Simulation summary

[r²SCAN] SiO2 on strained Si0.5Ge0.5(001), lattice-matched in-plane to Si, Si dangling bond (backed by two Si and one Ge, a centre of the Pb family) near the interface, 0.9 Å into the Si0.5Ge0.5 from interface 1, total charge 0, reaction: Si• + HF → Si-F + H (remark: one path at one site in one model; the released atom ends up bonded, not free; an end point may not be fully relaxed; more than one step, with one saddle converged; not checked against measurements): ETS − E(DB⁰) − E(HF, gas) = 1.00 eV